Computed values

hexagonal Ir3Ca5O12 (P-62m, #189), bismuth at the iridium position, sublattice concentration 1/6 / DFT (r2SCAN) (remark: doubtful) / substitution energy E_sub: -0.4 eV